At the r2SCAN+rVV10 level, Cmce KO(110) on P42/mnm SnO2(100) shows an interfacial work of separation of 1.04 J/m2, a shortest interfacial contact distance of 2.15 Å and an interfacial dipole energy of -4.31 eV. According to r2SCAN meta-GGA, rhombohedral C2CaCdO6 (space group R-3) has a strain ε of the best symmetry-retaining coincidence lattice with Si(111) of 10.6 %, a MCIA on the silicon (111) substrate for mismatch up to 2% of 154 Å², an in-plane strain for the best simple symmetry-conserving match to the silicon (111) substrate of 22.6 % and an epitaxial strain on Si(111) (best simple match) of 14.9 %.